First-principles data

MgZr3 (Cmcm, no. 63) by GAM => ΔHf 0.08 eV/atom